Calculated properties

Task: estimate the DFT (r2SCAN) result for Y7In2Se3 (C2/m) (+3% biaxial strain in the (001) plane).
Answer: longest Se–X distance (X = first-shell neighbor) 2.941 angstrom and ε<sub>zz</sub> (z normal to the (001) plane) -2.831 %

Task: estimate the DFT (PBEsol) result for Sr<sub>2</sub>ScAuS<sub>6</sub> (Fm-3m).
Answer: near-Fermi-level density of states (DOS, window half-width ≈ 0.2 eV) 0.559 states/eV per atom

Task: estimate the hybrid DFT (HSE06) result for Mg<sub>4</sub>Cd<sub>4</sub>S<sub>7</sub>Se (P3m1) (cell parameters taken from Mg<sub>4</sub>Zn<sub>4</sub>S<sub>7</sub>Se).
Answer: mean nearest-neighbour (NN) spacing 2.391 angstrom and average distance from the Cd site to its 4 nearest neighbors 2.448 angstrom

Q: What does SG4 give for Ge<sub>2</sub>Si (I4/mcm)?
A: The V/N is 17.1 Å3/atom.

Task: estimate the DFT (PBEsol) result for LuZn<sub>2</sub>Ga (Cmcm).
Answer: near-Fermi-level density of states (DOS, window half-width ≈ 0.2 eV) 0.278 states/eV per atom

Task: estimate the r²SCAN+D3(BJ) result for TaS<sub>2</sub> (R-3m) (at 6 GPa).
Answer: lattice constant a 3.298 angstrom, lattice parameter c 17.15 angstrom, ρ 7.556 g/cc, mean nearest-neighbour (NN) spacing 2.443 angstrom, minimum first-shell distance around Ta 2.443 angstrom and longest Ta–X distance (X = first-shell neighbor) 2.443 angstrom
As measured, TaS2 (phase not stated) at ambient pressure has a density of 6.86 g/cm³.

Task: estimate the DFT (r2SCAN) result for Ta3W2Nb3 (Imm2) (at 4 GPa).
Answer: V/N 17.1 Å3/atom

Q: What does DFT (r2SCAN) give for In<sub>2</sub>Ga<sub>3</sub>P<sub>3</sub>Sb<sub>2</sub> (R3m)?
A: The V/N is 25.8 Å3/atom.